Simulation summary

magnesium zinc selenide MgZn3Se4 [Pm-3m]
functional: SevenNet-0 (machine-learned potential)
remark: without LO-TO splitting
maximum zone-center phonon frequency (no LO-TO splitting): 225 1/cm

Hf3SnO8 [Cmmm]
functional: SevenNet-l3i5 (machine-learned potential)
remark: without LO-TO splitting
maximum zone-center phonon frequency (no LO-TO splitting): 657 1/cm